Compound, Space group, System, Method, Remark, Result, lab value
SrSn3S4, R3m, -, r2SCAN, -, elastic shear modulus 7 GPa; modulus of elasticity 20 GPa, -
Ba6ZrO8, Fm-3m, -, r2SCAN, -, high-frequency dielectric constant ε∞ (r2SCAN) 3.67, -
cubic Gd3 Mg1 O1, #221, -, r2SCAN, -, site magnetic moment (max.) 7.08 μ_B; net magnetization 0.00 T; spin polarization ratio at the Fermi energy (absolute value) 0.00 %; min(E_non-FM) − EFM -16 meV per magnetic atom, -
rhombohedral Hf7 O16 Sr2, #148, "temperature: 300, mass of: Sr, mass: 137.3", "Boltzmann equation in r²SCAN, with Sr's mass set to 137.3", -, "relative coherence contribution to the lattice thermal conductivity at 300 K (BTE, r2SCAN, one element's mass changed) 10.76 %; Γ_4ph/Γ_total of heat-carrying phonons at 300 K (r2SCAN, BTE, mass of one element changed) 4.3 %; Λ50 at 300 K (phonon BTE, r2SCAN, mass of one element changed) 45.3 nm; κph,a (300 K, r2SCAN BTE, modified mass for one atomic species) 5.47 W/(m K); κL along b at 300 K (r2SCAN, phonon BTE, modified mass for one element) 5.47 W/(m K); c-axis lattice thermal conductivity at 300 K from the Boltzmann transport equation in r2SCAN with the atomic mass of one element altered 6.73 W/(m K)", -
tetragonal Cu1 Hg2 In1 S4, #82, "temperature: 300, mass of: Hg, mass: 65.4", "Boltzmann equation in r²SCAN, with Hg's mass set to 65.4", without scattering by electrons, "directionally averaged κL at 300 K from the r2SCAN phonon BTE with one element's mass altered 2.28 W/(m K); largest eigenvalue of κ_lat (r2SCAN, phonon BTE, T = 300 K, one element's mass altered) 2.43 W/(m K); lowest directional κL at 300 K (r2SCAN, phonon BTE, mass of one element altered) 2.21 W/(m K); lattice thermal conductivity anisotropy κ_max/κ_min at 300 K with one element's mass changed (BTE, r2SCAN) 1.10; r2SCAN BTE isotope-pure κph at T = 300 K, averaged over directions, with one element assigned a different mass 2.29 W/(m K); κph,a (300 K, r2SCAN BTE, modified mass for one atomic species) 2.21 W/(m K)", -
HfSbTe, Immm, -, r2SCAN, -, V/N 25.4 Å³ per atom, -
rhombohedral Bi3 O6 Y1, #148, -, "a photodiode's simulation (drift-diffusion, with HSE06's gap and carriers and r²SCAN's spectrum)", "for evenly absorbed light, since the calculation absorbs none", saturation photocurrent density 811.8 A/cm², -
monoclinic N5 Ti4, #12, -, r2SCAN, -, E_form -1.74 eV per atom, -
tetragonal Gd1 K1 S4, #125, -, Boltzmann equation in r²SCAN, -, r2SCAN BTE coherent share of κ_lat at 300 K 4.37 %; mean fractional phonon linewidth ⟨Γ/ω⟩ at T = 300 K from r²SCAN 2.1 %, -
tetragonal F4 Fe1 Rb2, #139, -, HSE06, -, calculated min. direct gap 3.55 eV; mass per unit volume 4.05 g/cc; ΔE vs. competing phases -22 meV per atom, -
rhombohedral Ba2 Bi1 Nb1 O6, #148, -, the Bethe-Salpeter equation (on r²SCAN's bands), -, BSE binding energy of the lowest singlet exciton 0.164 eV; oscillator strength of the first bright exciton along its strongest polarization direction 0.9 per nm³; total oscillator strength of the lowest bright exciton 0.31 per nm³; splitting between the lowest singlet and the first non-dark singlet 0.000 meV; E(first bright exciton) − E(S1) 0.000 meV, -
GaP3O9, Cc, -, r2SCAN, without LO-TO splitting, ω_max(Γ) 1341 cm⁻¹, -
trigonal Hf6 N2 O1, #162, -, r2SCAN, -, V/N 15.4 Å³ per atom, -
tetragonal ordered AgIn0.5Ga0.5S2, #82, -, r2SCAN, -, "largest eigenvalue of κ_lat (r2SCAN, phonon BTE, T = 300 K) 0.85 W/(m K)", -
(31-1) monoclinic Ag1 Cd3 Cl8 surface, #12, -, r²SCAN+rVV10, -, surface formation energy 0.24 J m⁻², -
trigonal Al1 Ge1 P1, #156, -, HSE06, -, calculated band gap 1.27 eV, -
orthorhombic Ca2 Mn1 O5 Ti1, #46, -, r²SCAN+U, -, minimum optical vibrational frequency 15 cm⁻¹, -
orthorhombic Ba2 O5 Sc2, #55, -, r2SCAN, -, "lattice thermal conductivity κa at 300 K from r2SCAN BTE calculations 4.75 W/(m K); κ_lat,b (300 K, BTE, r2SCAN) 3.85 W/(m K); lattice thermal conductivity along the c axis at 300 K (BTE, r2SCAN) 3.98 W/(m K); phonon mean free path at 50% cumulative lattice thermal conductivity at 300 K (BTE, r2SCAN) 28.0 nm; κL (avg., isotopically pure, 300 K, r2SCAN-BTE) 4.20 W/(m K); four-phonon scattering fraction for heat-carrying modes at 300 K from the Boltzmann transport equation with r2SCAN 5.0 %", -
triclinic In1 S3 Si1, #1, -, HSE06, -, calculated band gap 3.53 eV, -
monoclinic N4 Sc3 Ta1, #13, -, r2SCAN, -, B0 247 GPa, -
5H-CaAlSi, -, -, r2SCAN, -, 1/α at 30.4 nm (TDDFT) 29.6 nm; 1/α at 58.4 nm (TDDFT) 147.9 nm; R(30.4 nm) from TDDFT 0.81 %; R(58.4 nm) from TDDFT 0.80 %, -
tetragonal spinel CuCr2O4, -, -, r²SCAN+U, -, mass per unit volume 5.40 g/cc; ΔE vs. competing phases 15 meV per atom, density 5.4 g/cm³ (tetragonal spinel)
rhombohedral Nb2 O8 Sr3, #166, -, an optimally tuned hybrid (PBE-based), -, optimally tuned short-range exact-exchange fraction 25.2 %; spread of the Wannier function used for tuning 1.13 Å², -
triclinic Cu1 Gd3 O6, #2, element: Cu, PBEsol+U+V (U and V by linear response), -, maximum local magnetic moment (PBEsol+U+V) 6.78 μ_B, -
orthorhombic S2 Sc3 Se1, #71, -, r2SCAN, -, lowest plasma energy ħω_p over all polarisations 3.78 eV; ratio of the second-largest to the largest principal plasma energy 0.88; solar absorptance of a flat surface 32 %; daylight transmittance at a film thickness of 10 nm 75 %; LSPR quality factor −ε′/ε″ (λ = 633 nm) 1.83; reflectance at 633 nm 71 %, -
YPt8P2, C2/m, -, linear response in r²SCAN, -, λep (r2SCAN) 0.44, -
monoclinic Mg1 O5 Ti2, #15, -, r²SCAN+U, the crystal is unstable, −ΔE_rxn with H2O(s) 0.19 eV per molecule, -
tetragonal Ag2 Ge1 Te4 Zn1, #82, -, r2SCAN, -, high-frequency dielectric constant ε∞ (r2SCAN) 11.82, -
orthorhombic Hf2 O1, #58, -, "the Boltzmann equation for a metal (r²SCAN, scaled by Ziman's formula, with PBEsol's spin-orbit correction)", -, "ρph(77 K) from Ziman's formula (r2SCAN, with any SOC correction) 4.11 micro-ohm cm", -
triclinic Ba3 Nb1 O6, #1, -, r2SCAN, -, mass per unit volume 5.70 g/cc; ΔE vs. competing phases 93 meV per atom; cohesive energy 5.82 eV per atom, -
rhombohedral Al2 Ca1 O7 Sb2, #148, temperature: 300, PBEsol, -, κL along the c axis at 300 K from the phonon BTE with PBEsol 2.57 W/(m K), -
SrV2O5, Pmmn, -, Boltzmann equation in r²SCAN+U, -, off-diagonal share of the phonon thermal conductivity at 300 K in an r2SCAN+U BTE calculation 3.51 %; mode-averaged phonon linewidth normalized by frequency at 300 K in r2SCAN with a Hubbard U correction 1.5 %, -